Computed values

LDA run on rhombohedral Zn₂SeTe (R3m), neutral tellurium-on-zinc antisite defect (next to 1 Se and 3 Te), periodic cell with 28 atoms finished: computed largest gap near EF = 0.248 eV, computed energy of the lowest unoccupied state relative to the highest occupied state = 0.248 eV; vs lab value: undoped ZnSe0.5Te0.5 (alloy, F-43m): band gap = 2.3 eV